Simulation summary

DFT (r2SCAN) run on C3 Nb1 Si1 W1 (space group P3m1, #156) finished: volume = 12 Å³/atom
N12 run on Al3 Ga1 P2 Sb2 (space group R3m, #160) finished: ΔHf = -0.2 eV per atom
WC run on Cu3 Ni3 Pt2 (space group Fmmm, #69) (remark: doubtful: it includes the strain energy of another functional's geometry) finished: enthalpy of mixing ΔH_mix from the Pm-3m end members PtNi3 and PtCu3 = 42.01 meV per atom
DFT-LDA run on LiInTe2 (lithium indium ditelluride) (space group P-3m1, #164) finished: ΔHf = -0.5 eV per atom
PET-OMAD-S (machine-learned potential) run on In2 P1 Sb1 (space group Pmn2_1, #31) finished: B0 = 50 GPa
hybrid DFT (HSE06) run on Ba1 Ca1 Ga1 (space group I4mm, #107) (remark: doubtful: it includes the strain energy of another functional's geometry) finished: ΔHf = -0.3 eV per atom
DFT (PBEsol) run on Hg2 Se1 Te1 (space group I-42d, #122) finished: ΔHf = -0.2 eV per atom
HISS run on Al2 Cu2 S2 Se1 Te1 (space group P1, #1) (remark: doubtful: it includes the strain energy of another functional's geometry) finished: enthalpy of mixing ΔH_mix from the Cc end members CuAlSTe and CuAlSSe = 8.929 meV per atom